{"formula": "cubic Na3Sb", "xc": "GGA-PBEsol", "calculated band gap E_g [eV]": 0.48, "experiment": "Na3Sb (hexagonal, Na3As type, P63/mmc): band gap 1.1 eV (n-type)"}
{"formula": "Zr3Mg", "sg": "P6_3/mmc, hexagonal", "xc": "HSE", "formation energy per atom [eV/atom]": 0.08}